{"compound": "thermal ALD of ZrAl3 on Al-terminated D023-ZrAl3(110) from Zr(N(CH3)2)3Cp, then Al(C2H5)3", "system": "doses: 10 Pa for 2 s then 100 Pa for 10 s, with 5 s purges", "method": "a mean-field microkinetic model on RPBE//rev-vdW-DF2 (worse than guessing on published processes)", "remark": "this model missed its lab check; the model has no sink for the precursor's carbon, so any that stays limits growth; the cycles deposit an excess of the co-reactant's metal; the co-reactant alone keeps depositing its own metal", "net Al growth per cycle (300 °C) [atoms/nm²]": 3.5, "net Zr growth per cycle (300 °C) [atoms/nm²]": 0.00, "net Al growth per cycle (400 °C) [atoms/nm²]": 8.3, "net Zr growth per cycle (400 °C) [atoms/nm²]": 0.00}
{"compound": "thermal ALD of NiAl on Al-terminated NiAl(100) from NiCp(NO), then AlH(CH3)2", "system": "doses: 10 Pa for 2 s then 100 Pa for 10 s, with 5 s purges", "method": "a mean-field microkinetic model on r²SCAN+rVV10//rev-vdW-DF2 (worse than guessing on published processes)", "remark": "this model missed its lab check; growth from the precursor alone may be false; the precursor already loosens a ligand as it lands; the model has no sink for the precursor's carbon, so any that stays limits growth; saturation is unsure, as dense layers rebuild the surface; the cycles deposit an excess of the co-reactant's metal, with solid Al2O3 favoured; the co-reactant alone keeps depositing its own metal", "net Al growth per cycle (400 °C) [atoms/nm²]": 16000, "net Ni growth per cycle (400 °C) [atoms/nm²]": 0.00}
{"compound": "thermal ALD of CuAl2 on Al-terminated θ-CuAl2(001) from [Cu(iPr-amd)]2, then Al(CH3CH(CH2)CH3)3", "system": "doses: 10 Pa for 2 s then 100 Pa for 10 s, with 5 s purges, iPr-amd: N,N'-diisopropylacetamidinate", "method": "a mean-field microkinetic model on rev-vdW-DF2 (worse than guessing on published processes)", "remark": "this model missed its lab check; the precursor already loosens a ligand as it lands; the model has no sink for the precursor's carbon, so any that stays limits growth; saturation is unsure, as dense layers rebuild the surface; the cycles deposit an excess of the co-reactant's metal, with solid AlN favoured; the co-reactant alone keeps depositing its own metal; not yet steady", "net Al growth per cycle (300 °C) [atoms/nm²]": 3200, "net Cu growth per cycle (300 °C) [atoms/nm²]": 0.011, "net Al growth per cycle (400 °C) [atoms/nm²]": 480, "net Cu growth per cycle (400 °C) [atoms/nm²]": 0.00}
{"compound": "three-step TiBr4/Al(N(CH3)2)3/H2 thermal ALD process for Al3Ti on Al-terminated Al3Ti(110)", "system": "doses: 10 Pa for 2 s then 100 Pa for 10 s then 100 Pa for 10 s, with 5 s purges", "method": "a mean-field microkinetic model on r²SCAN+rVV10//rev-vdW-DF2 (worse than guessing on published processes)", "remark": "this model missed its lab check; saturation is unsure, as dense layers rebuild the surface; no growth of Al3Ti, with solid TiC favoured; that may be false, as this functional puts deposition too far uphill; the outcome rests on a by-product's vapour pressure, which is very unsure", "net Al growth per cycle (200 °C) [atoms/nm²]": 0.00, "net Ti growth per cycle (200 °C) [atoms/nm²]": -0.036}
{"compound": "thermal ALD growth of CoAl (Co2(CO)8 → Al(N(CH3)2)3 → H2) on CoAl(110) with mixed Al/Co termination", "system": "doses: 10 Pa for 2 s then 100 Pa for 10 s then 100 Pa for 10 s, with 5 s purges", "method": "a mean-field microkinetic model on rev-vdW-DF2 (worse than guessing on published processes)", "remark": "this model missed its lab check; growth from the precursor alone may be false; the model has no sink for the precursor's carbon, so any that stays limits growth; by-products leave only because the model's crowding weakens their binding; unlimited, CVD-like growth from an endless supply of gas, off the film's composition, with solid C favoured", "net Al growth per cycle (400 °C) [atoms/nm²]": 120}
{"compound": "thermal ALD of Al3Sc on Al/Sc-terminated Al3Sc(111) from Sc(Me-amd)Cp2, then Al(CH3)3, then H2", "system": "doses: 10 Pa for 2 s then 100 Pa for 10 s then 100 Pa for 10 s, with 5 s purges, Me-amd: N,N'-dimethylacetamidinate", "method": "a mean-field microkinetic model on r²SCAN+rVV10//rev-vdW-DF2 (worse than guessing on published processes)", "remark": "this model missed its lab check; the model has no sink for the precursor's carbon, so any that stays limits growth; saturation is unsure, as dense layers rebuild the surface; no growth of Al3Sc, with solid AlN favoured; that may be false, as this functional puts deposition too far uphill; not yet steady", "net Al growth per cycle (200 °C) [atoms/nm²]": 0.18}
{"compound": "Ni2Al3-on-Ni2Al3(10-11) thermal ALD (Al termination, (TMEDA)NiCl2 first, AlH(CH3)2 second)", "system": "doses: 10 Pa for 2 s then 100 Pa for 10 s, with 5 s purges, tmeda: tetramethylethylenediamine", "method": "a mean-field microkinetic model on optB88-vdW//rev-vdW-DF2 (worse than guessing on published processes)", "remark": "this model missed its lab check; the precursor already loosens a ligand as it lands; the model has no sink for the precursor's carbon, so any that stays limits growth; the cycles deposit an excess of the co-reactant's metal, with solid C favoured; the co-reactant alone keeps depositing its own metal", "net Al growth per cycle (200 °C) [atoms/nm²]": 1.3, "net Ni growth per cycle (200 °C) [atoms/nm²]": 0.00, "net Al growth per cycle (300 °C) [atoms/nm²]": 31000, "net Ni growth per cycle (300 °C) [atoms/nm²]": 0.062}
{"compound": "TiAl growth by thermal ALD from TiCl4 followed by Al(CH3)3 and finally H2 on a γ-TiAl(110) substrate with Al termination", "system": "doses: 10 Pa for 2 s then 100 Pa for 10 s then 100 Pa for 10 s, with 5 s purges", "method": "a mean-field microkinetic model on RPBE//rev-vdW-DF2 (worse than guessing on published processes)", "remark": "this model missed its lab check; saturation is unsure, as dense layers rebuild the surface; the cycles deposit an excess of the co-reactant's metal, with solid C favoured; the co-reactant alone keeps depositing its own metal; not yet steady", "net Al growth per cycle (400 °C) [atoms/nm²]": 1.6, "net Ti growth per cycle (400 °C) [atoms/nm²]": 0.00}